Computed values

According to r²SCAN, RbPtPb [C2/m] has a Rb 4p PDOS per atom integrated over occupied states of 6.0, a band center ε_4p − E_F of occupied Rb states of -12.22 eV, a Pt 5d PDOS per atom integrated over occupied states of 9.1, a band center ε_5d − E_F of occupied Pt states of -2.63 eV, a Pb 6s PDOS per atom integrated over occupied states of 1.7 and a band center ε_6s − E_F of occupied Pb states of -8.58 eV.